DFT results

According to PBE, a slab model of the (10-11) surface of Te (tellurium) (thickness ~15 Å, Se replacing the outermost Te atoms) has a work function of 5.56 eV.